Q: What does scalar-relativistic Hartree-Fock give for the He + Ar system (two neutral atoms in free space) (most stable electronic state found, E = 0 for the dissociated atoms) (remark: the same calculation in r2SCAN missed its lab check on noble gases' repulsion below 80 eV)?
A: The interaction energy at a separation of 0.05 Å is 7410.8 eV, the interaction energy at a separation of 0.07 Å is 4744.2 eV, the interaction energy at a separation of 0.1 Å is 2837.3 eV, the interaction energy at a separation of 0.125 Å is 2007.3 eV, the interaction energy at a separation of 0.15 Å is 1493.8 eV and the interaction energy at a separation of 0.2 Å is 922.4 eV.

Q: What does r2SCAN+rVV10 give for the band of the rock of SiH2 bonded to Cl and Si (mixed with the motion of the slab's own bonds; one mode per cell) at the reacting site after the step SiH3Cl(g) → SiH2Cl* + H* (at the two atoms of one dimer (bare Si and bare Si)) on clean Si(001)-2×1 (2.4 nm² cell) (remark: the product may have lower forms)?
A: The portion of the band attributable to the stated motion is 65 %.

Q: What does DFT-HSE06 give for Mn on Si's site in 4H-SiC [P63mc] (4H polytype, quasi-cubic (k) Si site, charge +1, 2 unpaired electrons) (remark: from a small supercell, whose images affect the defect strongly)?
A: The smallest eigenvalue of the on-site force-constant matrix of Mn is 19.3 eV/Å², the intermediate principal value of the onsite force-constant tensor Φii of the manganese atom is 21.5 eV/Å² and the on-site force constant of Mn along the stiffest direction is 21.5 eV/Å².

Q: What does RPBE//r2SCAN+rVV10 give for the etch step *Mo + *OH + HF(g) → *Mo-F + H2O(g) (HF turning OH into H2O; once the site has reacted with 1 HF) on Mo(110), with half a layer of O in threefold hollows (2×1) (1.12 nm² slab cell) (remark: not checked against measurements; a lower path may exist)?
A: The energy barrier from the adsorbed state is 0.46 eV, the ΔETS (relative to the separated reactants) is 0.20 eV and the reverse barrier height referenced to the adsorbed products is 0.01 eV.

Task: estimate the r2SCAN+rVV10 result for Mo(CO)6 adsorbed on a full inhibitor layer of acetylacetone (enol) (bound by Hacac + OH* → C5H7O2* + H2O; 3.6 per nm²), less one molecule per cell, on amorphous Al2O3 with 7.2 OH/nm² (in-plane cell area 1.11 nm²) (remark: one patch of a glass that a learned potential made; the slab has a lower form).
Answer: shortest oxygen–hydrogen distance, from the molecule to the surface 2.14 Å, Δz of the precursor's Mo from the undisturbed layer's top heavy atom, positive above it 1.4 Å and net Bader charge of the adsorbed molecule -0.02 e

Q: What does transition-state theory on rev-vdW-DF2//r2SCAN+rVV10 give for RuO4 adsorbed on a full inhibitor layer of trimethylamine (bound by NMe3 → C3H8N* + ½ H2; 3.2 per nm²) on bare ruthenium(0001) (in-plane cell area 1.57 nm²) (remark: not checked against measurements; with estimated vibrations)?
A: The Arrhenius activation energy for molecular desorption (250 °C) is 3.67 eV, the log10 of the rate coefficient for molecular desorption in s⁻¹ at 150 °C is -26.0, the log10 of the rate coefficient for molecular desorption in s⁻¹ at 250 °C is -17.6 and the log10 of the rate coefficient for molecular desorption in s⁻¹ at 350 °C is -12.0.

Task: estimate the HSE06 on r2SCAN geometries result for Sb-doped β-Ga2O3 (C2/m, 4.17% of Ga sites substituted, 1.6×10²¹ cm⁻³) (dopants: neutral and periodic, site neighbors: 6 O, lattice: undoped r2SCAN, site symmetry: m, SOC: off) (remark: not checked against measurements; another form is close in energy, and other methods may prefer it; one dopant per cell can't show mixed charge states).
Answer: free carriers per dopant in the host bands 0.00

Q: What does HSE06 on r2SCAN geometries give for the twin-like I3 (T2) stacking fault on (0001) planes in ZnS [P6_3mc, #186] (remark: not checked against measurements)?
A: The planar fault energy is -7.1 mJ/m².

Task: estimate the rev-vdW-DF2 result for cyclo[C(CH2CH3)(SiCl3)CHCHCHCH]_ads → cyclo[C(CH2CH3)(SiCl2)CHCHCHCH]_ads + Cl_ads at the Ni/Si-terminated NiSi(111) surface.
Answer: length of the breaking Si-Cl bond in the transition state 2.41 Å, rigid-slab imaginary frequency at the first-order saddle point, given as a positive number 95 cm^-1, net Bader charge on the adsorbate in the activated complex -1.51 e and zero-point energy correction to the forward activation energy -0.03 eV

Task: estimate the DFT-r2SCAN result for interstitial H in amorphous In-Ga-Zn oxide (In:Ga:Zn = 2:1:3) (162-atom sample no. 3, Fermi level at the conduction band minimum, against ½H2) (remark: a learned potential made the glass; the activation energy is too high, to judge by measurements).
Answer: combined formation (lowest) and long-range migration energy, E_f + Eb, in the +1 charge state 0.02 eV

Task: estimate the B3LYP-D4/C-PCM result for the first transition state (TS1) for breaking the Si-N bond of the Si3N4 model cluster Si(NH2)(OH)2-NH2 with OH⁻(aq) (3 further explicit waters, etchant at 1 mol/L, associative path; at this point: Si-O forms and H transfer).
Answer: Si(central)–N(leaving) bond length 1.718 Å, imaginary frequency magnitude 131 cm^-1, d(Si–O) of the forming bond 2.540 Å and angle θ between the incipient bond and the bond to the leaving group (LG) 79 °

Q: What does DFT-PBEsol give for cleavage along a (0001) plane decorated with H interstitials in Co [P6_3/mmc, #194] (38.25 H nm⁻² = 2 H per 2D primitive cell, cell charge q = 0, layer spacing d = 1.98 Å at the cut, H-bearing surface relaxed after cleavage)?
A: The work function Φ (of the face with H) is 4.92 eV.

Task: estimate the a collision-limit estimate on ωB97M-V//PBE0-D3(BJ) result for the gas-phase reaction As(OH)3 → As(OH)2 + OH (remark: not checked against measurements).
Answer: maximum possible log10 k∞ at 200 °C, k∞ in s⁻¹ -23.6, maximum possible log10 k∞ at 300 °C, k∞ in s⁻¹ -16.3 and maximum possible log10 k∞ at 400 °C, k∞ in s⁻¹ -11.2

Q: What does transition-state theory on ωB97M-V//r2SCAN+rVV10 give for dichlorobis(cyclopentadienyl)hafnium adsorbed on a full inhibitor layer of acetic acid (bound by AcOH + OH* → C2H3O2* + H2O; 3.4 per nm²) on amorphous SiO2 with 4.1 OH/nm² (1.45 nm² slab cell, gas phase at 10 Pa) (remark: not checked against measurements; one patch of a glass that a learned potential made; the slab has a lower form; with estimated vibrations)?
A: The log₁₀ of the equilibrium fractional surface coverage of the undissociated molecule at 250 °C, reactions excluded is -4.5.

Q: What does LAK on r2SCAN geometries give for an In atom (bonded to 5 O; to 6 O without the defect; 3.15 Å from the defect) at interstitial H (charge -1; as H on metal; nearest metals Zn at 1.7 Å, In at 1.8 Å, Zn at 2.9 Å, In at 3.2 Å and Ga at 3.3 Å) in low-density amorphous structure of InGaZnO4 at 4.75 grams per cubic centimetre (remark: such values missed their lab check, which had only other elements; a learned potential made the glass; usually not the lowest form at this charge)?
A: The quadrupole coupling constant C_Q of ¹¹⁵In is -259 MHz.

Q: What does r2SCAN + defect scattering theory give for off-center C on the Si site in Rh2Si [Pnma, #62] (remark: not checked against measurements)?
A: The direction-averaged residual resistivity per atomic percent in the dilute limit is 37.7 μΩ cm per at.%, the dρ_0,a/dc (c → 0) is 41.6 μΩ cm per at.%, the dilute-limit defect resistivity per at.% for current along b is 41.7 μΩ cm per at.% and the residual resistivity increase per at.% of defects along [001], dilute limit is 29.9 μΩ cm per at.%.